{"formula": "Au2 Ba1 O16 S4", "sg": "C2/m", "xc": "r²SCAN+rVV10", "Brillouin figure (n⁷p²/ρv)_max [10⁻⁹ m² s/kg]": 519.1, "mean refractive index change per unit pressure [10⁻³ per GPa]": 27.07, "maximum stress-optic constant C [per TPa]": 22.9, "maximum M2 (longitudinal acoustic mode) [10⁻¹⁵ s³/kg]": 32.72}
{"formula": "Na1 P1 Sr1", "sg": "P-62m", "xc": "r²SCAN+rVV10", "Brillouin figure (n⁷p²/ρv)_max [10⁻⁹ m² s/kg]": 15.4, "mean refractive index change per unit pressure [10⁻³ per GPa]": -3.31, "maximum stress-optic constant C [per TPa]": 9.5, "maximum M2 (longitudinal acoustic mode) [10⁻¹⁵ s³/kg]": 2.24}
{"formula": "As1 Na3 Se4", "sg": "I-43m", "xc": "r²SCAN+rVV10", "Brillouin figure (n⁷p²/ρv)_max [10⁻⁹ m² s/kg]": 1350.4, "mean refractive index change per unit pressure [10⁻³ per GPa]": 47.22, "maximum M2 (longitudinal acoustic mode) [10⁻¹⁵ s³/kg]": 69.2}
{"formula": "CsSiPTe", "sg": "I-4", "xc": "r²SCAN+rVV10", "Brillouin figure (n⁷p²/ρv)_max [10⁻⁹ m² s/kg]": 3535.3, "mean refractive index change per unit pressure [10⁻³ per GPa]": 133.52}
{"formula": "PbHClF2", "sg": "P21/m", "xc": "r²SCAN+rVV10", "Brillouin figure (n⁷p²/ρv)_max [10⁻⁹ m² s/kg]": 150.3, "mean refractive index change per unit pressure [10⁻³ per GPa]": 8.55, "maximum stress-optic constant C [per TPa]": 9.1, "maximum M2 (longitudinal acoustic mode) [10⁻¹⁵ s³/kg]": 9.22}
{"formula": "Tl2Cd2TeO6", "sg": "C2/m", "xc": "r²SCAN+rVV10", "Brillouin figure (n⁷p²/ρv)_max [10⁻⁹ m² s/kg]": 441.8, "mean refractive index change per unit pressure [10⁻³ per GPa]": 7.55, "maximum stress-optic constant C [per TPa]": 20.6, "maximum M2 (longitudinal acoustic mode) [10⁻¹⁵ s³/kg]": 12.95}
{"formula": "Au1 K3 O1", "sg": "Pm-3m", "xc": "r²SCAN+rVV10", "Brillouin figure (n⁷p²/ρv)_max [10⁻⁹ m² s/kg]": 25.9, "mean refractive index change per unit pressure [10⁻³ per GPa]": 17.22, "maximum stress-optic constant C [per TPa]": 65, "maximum M2 (longitudinal acoustic mode) [10⁻¹⁵ s³/kg]": 53.63}
{"formula": "Na2 O7 Te2", "sg": "Imma", "xc": "r²SCAN+rVV10", "Brillouin figure (n⁷p²/ρv)_max [10⁻⁹ m² s/kg]": 92.0, "mean refractive index change per unit pressure [10⁻³ per GPa]": -3.79, "maximum stress-optic constant C [per TPa]": 4.92, "maximum M2 (longitudinal acoustic mode) [10⁻¹⁵ s³/kg]": 3.13}